DFT results

- C in Fd-3m, no. 227, Nb on a lattice site, charge 0, spin 1/2, about D2d symmetry, nucleus: C with 4 C at 1.49 to 1.56 Å, 2.6 Å from the atom with the most spin, mean of 8 alike: DD-PBE0 on HSE06 geometries ¹³C Fermi contact term a 36.6 MHz, b(¹³C) (where A∥ = a + 2b) 1.85 MHz, N↑ − N↓ in the atom's Voronoi cell 0.017 electrons
- 4H-SiC, pair made of Mg replacing Si and interstitial O, 4H polytype, charge +1, spin 1/2, on the quasi-cubic site of Si, about C1 symmetry, nucleus: C with 3 Si at 1.86 to 1.87 Å and 1 Mg at 2.10 Å, with the most spin: r²SCAN on HSE06 geometries (remark: in a test radical the isotropic part was over 25% off the all-electron value) ¹³C Fermi contact term a 77.8 MHz, b(¹³C) (where A∥ = a + 2b) 48.1 MHz